First-principles data

DFT (LDA) gives MnVS3 (C2/m) (remark: doubtful: the gap is so narrow that the bands may be crossed or inverted) a calculated lowest direct bandgap of 0.141 eV.